Computed values

We ran r2SCAN+rVV10 on the band of the N-H stretch of weakly hydrogen-bonded NH bonded to two Si (one mode per cell) at the reacting site after the step O-H* + SiMe3(NMe2) → O-SiMe3* + HNMe2 on β-Si3N4(0001) with OH and NH coverages of 6.0 and 6.0 nm⁻² (lateral cell size 1.5 nm²) (remark: such values missed their lab check in r2SCAN+rVV10; the product may have lower forms; rough for a hydrogen-bonded group) and found that its Morse-corrected vibrational frequency is 3374 1/cm.
When the band of the O-H stretch of hydrogen-bonded OH bonded to two Hf (one mode per cell) at the reacting site before the step O-H* + Ru(EtCp)(dmpd) → O-Ru(EtCp)* + Hdmpd (dmpd = 2,4-dimethylpentadienyl) on hydroxylated monoclinic HfO2(-111), with 2.3 terminal OH and 2.3 bridging OH per nm² (1.3 nm² cell) is calculated with r2SCAN+rVV10 (remark: such values missed their lab check in r2SCAN+rVV10; rough for a hydrogen-bonded group), the Morse-corrected vibrational frequency is 2813 1/cm.
When the band of the O-H stretch of weakly hydrogen-bonded OH bonded to Si (one mode per cell) on amorphous Si2N2O with surface NH2 (1.7 nm⁻²), OH (3.4 nm⁻²) and NH (3.4 nm⁻²) (lateral cell size 1.2 nm²) is calculated with r2SCAN+rVV10 (remark: such values missed their lab check in r2SCAN+rVV10; one small patch, and a learned potential made the glass; rough for a hydrogen-bonded group), the Morse-corrected vibrational frequency is 3555 1/cm.
When the band of the O-H stretch of hydrogen-bonded OH bonded to Si (the higher in wavenumber of 2 such; one mode per cell) at the reacting site before the step O-Mo(NMe2)3* → O-MoH(NMe2)2* + MeN=CH2 (earlier: Mo(NMe2)4 binds at O-H and loses NMe2 as HNMe2) on OH-terminated α-cristobalite SiO2(101) with 4.9 single Si-OH groups per nm² (lateral cell size 1.6 nm²) is calculated with r2SCAN+rVV10 (remark: such values missed their lab check in r2SCAN+rVV10; rough for a hydrogen-bonded group), the Morse-corrected vibrational frequency is 3323 1/cm.